Calculated properties

| formula | system | functional | remark | defect-induced band shift relative to the Fermi level in cation plane 7 [eV] | defect-induced band shift relative to the Fermi level in cation plane 8 [eV] |
|---|---|---|---|---|---|
| Pt(111)/w-Al0.67Sc0.33N(0001)/Pt(111) capacitor in short circuit | 8 cation planes thick, ordered alloy with zigzag chains of the rarer cation, fcc Pt strained to fit the film, abrupt single-domain model, polarized from bottom to top, with one N vacancy in the layer of cation plane 4 from the bottom, one per 55 Å², neutral cell, planes counted from the interface that the polarization points away from | r2SCAN+rVV10 | not checked against measurements | -0.25 | -0.11 |